Calculated properties

[r2SCAN meta-GGA] MgCdO2 (Pmmn): static dielectric constant = 19.1
[r2SCAN meta-GGA] Sr3CaO4 (Cmmm): mean on site force constant (Sr) = 134 N/m, mean on site force constant (Ca) = 108 N/m, mean on site force constant (O) = 96 N/m
[HSE06 + spin-orbit coupling] Zr₃HfO₈ (I-42m), electron carriers: Seebeck coefficient at 300 K (doping 1e+18 per cm³) = -488 μV/K, Seebeck coefficient at 300 K (doping 1e+19 per cm³) = -292 μV/K, Seebeck coefficient at 300 K (doping 1e+20 per cm³) = -120 μV/K, Seebeck coefficient at 300 K (doping 1e+21 per cm³) = -52 μV/K
[HSE06 hybrid DFT] Tl2MnF5·H2O (Cmcm): electronic permittivity = 2.95, refractive index = 1.72, birefringence = 0.056, reflectance below the gap = 0.070, electronic polarisability = 14.2 Å³ per formula unit